{"compound": "RbKPb2As2", "space_group": "#156", "method": "PBEsol", "remark": "without LO-TO splitting", "highest zone-center phonon [cm-1]": 183}
{"compound": "HgZnSSe", "space_group": "#160", "system": "+1.5% biaxial strain parallel to (0001)", "method": "PET-MAD-S 1.6+D3(BJ) (machine-learned potential)", "remark": "without LO-TO splitting", "highest zone-center phonon [cm-1]": 271}
{"compound": "Sr6SnSiNF", "space_group": "F-43m", "method": "HSE06", "remark": "without LO-TO splitting", "highest zone-center phonon [cm-1]": 395}
{"compound": "WMoPt2", "space_group": "#123", "method": "PBEsol", "remark": "without LO-TO splitting", "highest zone-center phonon [cm-1]": 223}
{"compound": "Cu4Zn3", "space_group": "#71", "method": "PET-OMAD-S (machine-learned potential)", "remark": "without LO-TO splitting", "highest zone-center phonon [cm-1]": 221}
{"compound": "Ge2SeTe", "system": "freestanding sheet, isotropic in-plane strain of +1.5%", "method": "PBEsol", "remark": "without LO-TO splitting", "highest zone-center phonon [cm-1]": 228}
{"compound": "Ti2TaC", "space_group": "P63/mmc", "method": "PET-OMat-S (machine-learned potential)", "remark": "without LO-TO splitting", "highest zone-center phonon [cm-1]": 628}
{"compound": "In2AlP3", "space_group": "Imm2", "method": "r2SCAN", "remark": "without LO-TO splitting", "highest zone-center phonon [cm-1]": 422}
{"compound": "Al3Sc2In2N7", "space_group": "#139", "method": "PET-OMat-S (machine-learned potential)", "remark": "without LO-TO splitting", "highest zone-center phonon [cm-1]": 807}
{"compound": "HgIn4P4S", "space_group": "#160", "method": "PET-OMat-S (machine-learned potential)", "remark": "without LO-TO splitting", "highest zone-center phonon [cm-1]": 318}
{"compound": "WNbPt2", "space_group": "#65", "method": "BEEF-vdW", "remark": "without LO-TO splitting", "highest zone-center phonon [cm-1]": 199}
{"compound": "LiLuNiSn", "space_group": "#216", "method": "PET-OMat-S (machine-learned potential)", "remark": "without LO-TO splitting", "highest zone-center phonon [cm-1]": 370}
{"compound": "Cr2Ta2C3", "space_group": "#12", "method": "PBEsol", "remark": "without LO-TO splitting", "highest zone-center phonon [cm-1]": 780}
{"compound": "Sc3InN4", "space_group": "#221", "system": "+1% biaxial strain parallel to (001)", "method": "PBEsol", "remark": "without LO-TO splitting", "highest zone-center phonon [cm-1]": 541}
{"compound": "PbMgSn2Te4", "space_group": "#65", "method": "PBEsol", "remark": "without LO-TO splitting", "highest zone-center phonon [cm-1]": 174}
{"compound": "Pb2Sn2HgS5", "space_group": "#8", "method": "PET-OMat-S (machine-learned potential)", "remark": "without LO-TO splitting", "highest zone-center phonon [cm-1]": 324}
{"compound": "RhCd3Cu4", "space_group": "#139", "method": "MACE-MPA-0 (machine-learned potential)", "remark": "without LO-TO splitting", "highest zone-center phonon [cm-1]": 189}
{"compound": "Pt5FeZn4", "space_group": "P4/mmm", "method": "PET-OMat-S (machine-learned potential)", "remark": "without LO-TO splitting", "highest zone-center phonon [cm-1]": 243}
{"compound": "Ba2IrRhSb2F2", "space_group": "#115", "method": "PET-MAD-S 1.6 (machine-learned potential)", "remark": "without LO-TO splitting", "highest zone-center phonon [cm-1]": 253}
{"compound": "C15 CaPt2", "space_group": "#227", "method": "r2SCAN", "remark": "without LO-TO splitting", "highest zone-center phonon [cm-1]": 221}
{"compound": "Mg4MnSe4Te", "space_group": "#82", "method": "PET-OMat-S (machine-learned potential)", "remark": "without LO-TO splitting", "highest zone-center phonon [cm-1]": 273}
{"compound": "In3GaAs3Bi", "space_group": "#123", "method": "PET-OMAD-S (machine-learned potential)", "remark": "without LO-TO splitting", "highest zone-center phonon [cm-1]": 199}
{"compound": "B4N2PAs", "space_group": "#156", "method": "MACE-MPA-0 (machine-learned potential)", "remark": "without LO-TO splitting", "highest zone-center phonon [cm-1]": 849}
{"compound": "C10H10Cl4N2Pt", "space_group": "#12", "system": "1.5 GPa", "method": "rVV10", "remark": "without LO-TO splitting", "highest zone-center phonon [cm-1]": 3164}